Computed values

When the nearest metal to an H on metal at an O vacancy holding one H (charge -1; with two electrons trapped on metals) in amorphous indium-zinc oxide (5:1 In:Zn) is calculated with r2SCAN (remark: such values missed their lab check, which had only other elements; a learned potential made the glass; most sites may ionize in a larger cell; some sites aren't minima in HSE06; most sites are probably less stable than at charge +1), the size of the quadrupole coupling C_Q of ¹¹⁵In (mean over 11 sites where that is In) is 296 MHz, the size of the quadrupole coupling C_Q of ¹¹⁵In (lowest of 11 sites where that is In) is 152 MHz, the size of the quadrupole coupling C_Q of ¹¹⁵In (highest of 11 sites where that is In) is 427 MHz, the scatter (1σ) of the size of the quadrupole coupling C_Q of ¹¹⁵In (over 11 sites where that is In) is 101 MHz, the size of the quadrupole coupling C_Q of ¹¹⁵In (mean over the 7 sites where it's bonded to 4 O and 1 H) is 325 MHz and the size of the quadrupole coupling C_Q of ¹¹⁵In (mean over the 3 sites where it's bonded to 5 O and 1 H) is 186 MHz.
We ran HSE06 on r2SCAN geometries on a metal with a share of the trapped electrons at an O vacancy holding one H (charge -1; with two electrons trapped on metals) in amorphous indium gallium zinc oxide with an atomic ratio of In:Ga:Zn = 1:3:2 (remark: such values missed their lab check, which had only other elements; a learned potential made the glass; some sites may ionize in a larger cell; some sites include a lasting rearrangement of the glass; most sites are probably less stable than at charge +1) and found that its size of the quadrupole coupling C_Q of ¹¹⁵In (mean over 13 sites where that is In) is 353 MHz, its size of the quadrupole coupling C_Q of ¹¹⁵In (lowest of 13 sites where that is In) is 167 MHz, its size of the quadrupole coupling C_Q of ¹¹⁵In (highest of 13 sites where that is In) is 547 MHz, its scatter (1σ) of the size of the quadrupole coupling C_Q of ¹¹⁵In (over 13 sites where that is In) is 110 MHz, its size of the quadrupole coupling C_Q of ¹¹⁵In (mean over the 5 sites where it's bonded to 3 O) is 410 MHz and its size of the quadrupole coupling C_Q of ¹¹⁵In (mean over the 8 sites where it's bonded to 4 O) is 317 MHz.